crystal, system, theory, remark, shortest bond from adsorbate N to surface Y [Å], largest change in Si-N bond length on adsorption [Å], largest change in C-N bond length on adsorption [Å]
SiH(NMe2)3 adsorbed on bare bixbyite Y2O3(111), "coverage 0.52 per nm², intact", r2SCAN+rVV10, "at best metastable, as a reacted form is lower in r2SCAN+rVV10", 2.77, 0.045, 0.039